Simulation summary

Compound, Space group, System, Functional, Remark, Result
Al3Li, Pm-3m, Al–Li vacancy pair, RPBE, the same calculation in r2SCAN missed its lab check on diffusion in compounds; its lowest form is 2 × Li vacancy plus Li on Al's site, saddle-point energy relative to the unreconstructed defect 0.44 eV
Al3Hf, I4/mmm, "interstitial Hf, D022 structure", GGA-PBEsol, the same calculation in r2SCAN missed its lab check on diffusion in compounds; its lowest form is Hf on Al's site plus Al interstitial; a lower path may exist, saddle-point energy relative to the unreconstructed defect (along c) 1.05 eV